alpha-MoSi₂ [I4/mmm], (0 0 1) surface plane, slab thickness = 11.7 Å
functional: PBEsol
average nearest-neighbor distance: 2.544 Å
extent of the slab's atomic coordinates along the surface normal: 10.21 Å
separation of the closest pair of atoms: 2.498 Å

HfSnS₄ [Imma], (1 1 0) surface plane, slab thickness = 10.2 Å
functional: PBEsol
average nearest-neighbor distance: 2.444 Å
extent of the slab's atomic coordinates along the surface normal: 8.578 Å
separation of the closest pair of atoms: 2.392 Å

bcc Au, (1 1 0) surface plane, slab thickness = 11.5 Å
functional: PBEsol
average nearest-neighbor distance: 2.806 Å
extent of the slab's atomic coordinates along the surface normal: 9.163 Å
separation of the closest pair of atoms: 2.804 Å

MoGeSi [Pmn2₁], (1 0 0) surface plane, slab thickness = 10.1 Å
functional: LDA
average nearest-neighbor distance: 2.495 Å
extent of the slab's atomic coordinates along the surface normal: 8.583 Å
separation of the closest pair of atoms: 2.437 Å

NiFe [C2/m], (1 0 0) surface plane, slab thickness = 12.3 Å
functional: PBE
average nearest-neighbor distance: 2.456 Å
extent of the slab's atomic coordinates along the surface normal: 10.20 Å
separation of the closest pair of atoms: 2.445 Å

MnZn [Pm3̄m], (1 1 0) surface plane, slab thickness = 10.4 Å
functional: PBEsol
average nearest-neighbor distance: 2.541 Å
extent of the slab's atomic coordinates along the surface normal: 8.554 Å
separation of the closest pair of atoms: 2.531 Å

PbBr2 [P63mc], sheet, 1 layer
functional: rev-vdW-DF2
average nearest-neighbor distance: 3.058 Å
vertical distance between the top and bottom atoms: 3.406 Å
lattice constant a: 4.398 Å

Sn₃GeSe₄ [Cm], two-dimensional crystal, 1L
functional: rev-vdW-DF2
average nearest-neighbor distance: 2.754 Å
vertical distance between the top and bottom atoms: 6.748 Å
lattice constant a: 7.166 Å
unit-cell parameter b: 7.179 Å

beta-GaSe [P63/mmc], sheet, 3 layers
functional: PBE+D3(BJ)
average nearest-neighbor distance: 2.468 Å
vertical distance between the top and bottom atoms: 20.81 Å
average interlayer distance d: 7.987 Å

β-NaFeO2-type ZnGeN₂, (0 1 0) surface plane, slab thickness = 12.8 Å
functional: PBEsol
average nearest-neighbor distance: 1.872 Å
extent of the slab's atomic coordinates along the surface normal: 11.58 Å
separation of the closest pair of atoms: 1.760 Å

dhcp Al [P63/mmc], (10-11) surface, 7.8 Å film
functional: PBE
average nearest-neighbor distance: 2.801 Å
extent of the slab's atomic coordinates along the surface normal: 6.937 Å
separation of the closest pair of atoms: 2.745 Å

Cd₃SeTe₂ [Imm2], (1 0 0) surface plane, slab thickness = 9.0 Å
functional: PBEsol
average nearest-neighbor distance: 2.653 Å
extent of the slab's atomic coordinates along the surface normal: 7.343 Å
separation of the closest pair of atoms: 2.577 Å

CdSnO3, (0001) film, about 15 Å thick (on the ordered crystal's own axes), with Mg for the outermost Cd
functional: LDA
average nearest-neighbor distance: 2.038 Å
vertical distance between the top and bottom atoms: 12.50 Å
nearest-neighbor distance between a substituted site and the rest of the film: 1.911 Å

NiAl5 [P2/m], (001) surface, 6.6 Å film
functional: r²SCAN
average nearest-neighbor distance: 2.648 Å
extent of the slab's atomic coordinates along the surface normal: 4.595 Å
separation of the closest pair of atoms: 2.589 Å

Nb₂S₅ [Pmmn], two-dimensional crystal, 2L
functional: r2SCAN+D3(BJ)
average nearest-neighbor distance: 2.257 Å
vertical distance between the top and bottom atoms: 11.43 Å
average interlayer distance d: 5.949 Å

Ti₃CuAl₂ [P2/m], (0 0 1) surface plane, slab thickness = 13.6 Å
functional: PBE
average nearest-neighbor distance: 2.683 Å
extent of the slab's atomic coordinates along the surface normal: 11.47 Å
separation of the closest pair of atoms: 2.628 Å

rutile GeO2 [P42/mnm], (100) surface, 15.6 Å film
functional: PBE
average nearest-neighbor distance: 1.882 Å
extent of the slab's atomic coordinates along the surface normal: 15.41 Å
separation of the closest pair of atoms: 1.836 Å

Li₂Sn₅ [P4/mbm], (1 0 0) surface plane, slab thickness = 10.2 Å
functional: PBEsol
average nearest-neighbor distance: 2.962 Å
extent of the slab's atomic coordinates along the surface normal: 9.167 Å
separation of the closest pair of atoms: 2.931 Å

FeNiB₂ [Pmn2₁], (0 1 0) surface plane, slab thickness = 5.2 Å
functional: PBE
remark: doubtful
average nearest-neighbor distance: 1.918 Å
extent of the slab's atomic coordinates along the surface normal: 4.047 Å
separation of the closest pair of atoms: 1.803 Å

NbAl [P-6m2], (11-20) surface, 5.9 Å film
functional: PBE
average nearest-neighbor distance: 2.750 Å
extent of the slab's atomic coordinates along the surface normal: 4.128 Å
separation of the closest pair of atoms: 2.715 Å

gamma-TiCu [P4/nmm], (0 0 1) surface plane, slab thickness = 11.9 Å
functional: PBE
average nearest-neighbor distance: 2.598 Å
extent of the slab's atomic coordinates along the surface normal: 9.992 Å
separation of the closest pair of atoms: 2.568 Å

Ni2SbPS6 [P31m], sheet, 2 layers
functional: rev-vdW-DF2
average nearest-neighbor distance: 2.224 Å
vertical distance between the top and bottom atoms: 9.675 Å
average interlayer distance d: 6.268 Å

CdMgSTe [P3m1], (112̄0) surface plane, slab thickness = 4.3 Å
functional: PBEsol
average nearest-neighbor distance: 2.486 Å
extent of the slab's atomic coordinates along the surface normal: 3.037 Å
separation of the closest pair of atoms: 2.378 Å

Sc₂InN₃ [P3̄m1], (101̄0) surface plane, slab thickness = 11.2 Å
functional: PBEsol
average nearest-neighbor distance: 2.118 Å
extent of the slab's atomic coordinates along the surface normal: 10.06 Å
separation of the closest pair of atoms: 1.986 Å

orthorhombic perovskite SrHfO₃ [Pnma], (1 0 0) surface plane, slab thickness = 11.6 Å
functional: r²SCAN
average nearest-neighbor distance: 2.107 Å
extent of the slab's atomic coordinates along the surface normal: 10.56 Å
separation of the closest pair of atoms: 1.924 Å

WReCo₂P₂ [Pmn2₁], (1 0 0) surface plane, slab thickness = 3.8 Å
functional: PBE
average nearest-neighbor distance: 2.291 Å
extent of the slab's atomic coordinates along the surface normal: 2.543 Å
separation of the closest pair of atoms: 2.216 Å

rock-salt HfC [Fm3̄m], (1 1 0) surface plane, slab thickness = 6.5 Å
functional: LDA
average nearest-neighbor distance: 2.145 Å
extent of the slab's atomic coordinates along the surface normal: 4.622 Å
separation of the closest pair of atoms: 2.136 Å

MoNi, (001) slab, ~11 Å slab cut parallel to {001} of the tetragonal parent structure, with Mn occupying the outermost Mo sites
functional: PBE
average nearest-neighbor distance: 2.532 Å
vertical distance between the top and bottom atoms: 9.146 Å
nearest-neighbor distance between a substituted site and the rest of the film: 2.518 Å

Sb₄SeTe₅ [C2/m], two-dimensional crystal, 1L
functional: r2SCAN+D3(BJ)
average nearest-neighbor distance: 2.993 Å
vertical distance between the top and bottom atoms: 7.386 Å
lattice constant a: 4.218 Å
unit-cell parameter b: 7.306 Å

CdHgSSe [R3m], (112̄0) surface plane, slab thickness = 8.4 Å
functional: LDA
average nearest-neighbor distance: 2.491 Å
extent of the slab's atomic coordinates along the surface normal: 7.011 Å
separation of the closest pair of atoms: 2.446 Å

PtSTe [P3m1], (112̄0) surface plane, slab thickness = 9.6 Å
functional: PBEsol
average nearest-neighbor distance: 2.433 Å
extent of the slab's atomic coordinates along the surface normal: 7.916 Å
separation of the closest pair of atoms: 2.285 Å

In₅P₂As₃ [R3m], (112̄0) surface plane, slab thickness = 8.5 Å
functional: PBEsol
average nearest-neighbor distance: 2.563 Å
extent of the slab's atomic coordinates along the surface normal: 7.077 Å
separation of the closest pair of atoms: 2.519 Å